DFT results

TiCoSi (Pnma) was studied in rev-vdW-DF2, where its average DOS within approximately ±0.4 eV of the Fermi level equals 0.788 states/eV per atom.
Within DFT (r2SCAN), a neutral germanium-on-silicon antisite (Ge_Si) (site 7 of 7) in Sn2Ge3Si7 (P3m1) (36-site supercell) is found to have an average DOS within approximately ±0.4 eV of the Fermi level of 0.088 states/eV per atom.
Within DFT (r2SCAN), LaAgSb2 (P4/nmm) (remark: doubtful) is found to have an average DOS within approximately ±0.4 eV of the Fermi level of 0.238 states/eV per atom.
Indium substituting for cadmium (In_Cd) in LiCd (R-3m) (12.5% In doping) was studied in DFT-PBEsol, where its average DOS within approximately ±0.4 eV of the Fermi level equals 0.350 states/eV per atom.
Within DFT-PBEsol, Hf2ZrCN2 (I4/mmm) is found to have an average DOS within approximately ±0.4 eV of the Fermi level of 0.230 states/eV per atom.
Bismuth substituting for silicon (Bi_Si) in WSiC2 (P63mc) (12.5% Bi doping) was studied in BLYP, where its average DOS within approximately ±0.4 eV of the Fermi level equals 0.373 states/eV per atom.
Hf2ZrC3 (P-3m1) was studied in DFT (r2SCAN), where its average DOS within approximately ±0.4 eV of the Fermi level equals 0.126 states/eV per atom.
Within DFT (r2SCAN), Ag3Cu3Sn2 (Pm) is found to have an average DOS within approximately ±0.4 eV of the Fermi level of 0.226 states/eV per atom.